First-principles data

Calculations on orthorhombic Na2KBO3 (Pmmn, no. 59) with r2SCAN yield an rms atomic displacement of potassium per Cartesian direction at 298 K of 0.137 Å, an rms atomic displacement of sodium per Cartesian direction at 298 K of 0.114 Å, an rms atomic displacement of boron per Cartesian direction at 298 K of 0.095 Å and an rms atomic displacement of oxygen per Cartesian direction at 298 K of 0.119 Å.
Calculations on calcite-type FeBO3 (R-3c, no. 167) with r2SCAN+U yield an rms atomic displacement of iron per Cartesian direction at 298 K of 0.061 Å, an rms atomic displacement of boron per Cartesian direction at 298 K of 0.064 Å and an rms atomic displacement of oxygen per Cartesian direction at 298 K of 0.069 Å.
With r2SCAN, we obtain for monoclinic Bi2Sr2O2S3 (C2/m, no. 12) an rms atomic displacement of strontium per Cartesian direction at 298 K of 0.102 Å, an rms atomic displacement of bismuth per Cartesian direction at 298 K of 0.099 Å, an rms atomic displacement of oxygen per Cartesian direction at 298 K of 0.100 Å and an rms atomic displacement of sulfur per Cartesian direction at 298 K of 0.120 Å.
Calculations on rhombohedral Cr2ZnBaO8 (R-3, no. 148) with r2SCAN yield an rms atomic displacement of barium per Cartesian direction at 298 K of 0.107 Å, an rms atomic displacement of zinc per Cartesian direction at 298 K of 0.095 Å, an rms atomic displacement of chromium per Cartesian direction at 298 K of 0.083 Å and an rms atomic displacement of oxygen per Cartesian direction at 298 K of 0.109 Å.
With r2SCAN, we obtain for Heusler YAu2In (Fm-3m) an rms atomic displacement of yttrium per Cartesian direction at 298 K of 0.112 Å, an rms atomic displacement of gold per Cartesian direction at 298 K of 0.142 Å and an rms atomic displacement of indium per Cartesian direction at 298 K of 0.105 Å.
With r2SCAN, we obtain for orthorhombic Cu2Ca3O5 (Immm, no. 71) an rms atomic displacement of calcium per Cartesian direction at 298 K of 0.076 Å, an rms atomic displacement of copper per Cartesian direction at 298 K of 0.068 Å and an rms atomic displacement of oxygen per Cartesian direction at 298 K of 0.084 Å.
Calculations on orthorhombic Ir3Si4 (Pnma, no. 62) with r2SCAN yield an rms atomic displacement of iridium per Cartesian direction at 298 K of 0.057 Å and an rms atomic displacement of silicon per Cartesian direction at 298 K of 0.064 Å.
With r2SCAN+rVV10, we obtain for monoclinic AgCsPSe3 (P21/c, no. 14) an rms atomic displacement of cesium per Cartesian direction at 298 K of 0.180 Å, an rms atomic displacement of silver per Cartesian direction at 298 K of 0.193 Å, an rms atomic displacement of phosphorus per Cartesian direction at 298 K of 0.130 Å and an rms atomic displacement of selenium per Cartesian direction at 298 K of 0.160 Å.